ordered In₀.₂₅Ga₀.₇₅Se [P3m1] was studied in HSE06+D3(BJ), where its calculated Eg (direct) equals 1.375 eV. A 2D sheet of MgCl₂ (on the lattice of MgBr2) was studied in AM05, where its E_vac − E_VBM equals 8.10 eV. Mo₃WSe₂Te₆ [P3m1] (-1.2% biaxial strain in the (0001) plane) was studied in r2SCAN+rVV10, where its strain perpendicular to the (0001) plane equals 0.613 %. Within DFT-PBE, SnTa₃Te₆ [P6₃/mcm] (remark: doubtful) is found to have a D(E) averaged from about 0.4 eV below to about 0.4 eV above EF of 0.378 states/eV per atom. Within DFT-PBEsol, K2TaNbO6 [Fm-3m] is found to have a V/N of 12.7 Å3/atom. orthorhombic CrB (+1% uniaxial strain along [010]) was studied in DFT-r2SCAN (remark: without LO-TO splitting), where its ω_max(Γ) equals 836 cm⁻¹. Li₂AuAsO₄ [P4̄2m] was studied in DFT-PBE (remark: doubtful), where its hole eff. mass (directional harmonic avg.) equals 3.455 m₀. Within rSCAN, PdFe₃Li₃O₈ [R3̄m] is found to have a maximum atom-resolved spin moment of 4.082 Bohr magnetons. Within PET-OMAD-S (machine-learned potential), L10 ZnNi (-2.4% biaxial strain in the (001) plane, other dimensions held) is found to have a lowest zone-centre optic mode frequency (negative when imaginary) of 236.1 cm⁻¹. In the lab, unstrained TiBaO3 (tetragonal, P4mm) shows a smallest direct gap of 3.05 eV (single crystal, 298 K, from k^2 extrapolation, optical absorption edge). Within DFT-HSE06, orthorhombic TiBaO₃ (+1.5% biaxial strain in the (010) plane, other dimensions held) is found to have a calculated Eg (direct) of 3.921 eV. Ti4CN3 [Pm-3m] (+0.5% uniaxial strain along [110]) was studied in DFT-PBEsol, where its D(E) averaged from about 0.2 eV below to about 0.2 eV above EF equals 0.362 states/eV per atom, its energy difference ΔE with respect to the unstrained lattice equals 0.333 meV per atom and its tension-positive uniaxial stress equals 2.356 GPa. VW₃S₈ [Pmm2] (-1.6% uniaxial strain along [100]) was studied in GFN1-xTB (tight binding), where its D(E) averaged from about 0.4 eV below to about 0.4 eV above EF equals 0.369 states/eV per atom, its energy difference ΔE with respect to the unstrained lattice equals 2.241 meV per atom and its tension-positive uniaxial stress equals -2.889 GPa.